Au3In3BiSb2 (11-20) surface in P3m1, film thickness 9.3 Å
functional: MS-B86bl
work function: 4.2 eV

Ca4CoNi3O4 in Fmmm
functional: MACE-MPA-0 (machine-learned potential)
shear modulus (Hill average): 37.19 GPa
Young's modulus (Hill average): 97.00 GPa
highest zone-centre vibration of the computed cell: 646.0 cm⁻¹
energy of mixing from CaNiO and CaCoO in the P42/mmc structure: -6.719 meV/atom
Poisson's ratio (Hill average): 0.304
longitudinal speed of sound in a polycrystal: 5.782 km/s